First-principles data

Cu2TiS2Te (space group Imm2, #44) was studied in MACE-MPA-0 (machine-learned potential), where its lowest optical phonon at the zone centre (negative if imaginary) equals 47.49 cm⁻¹.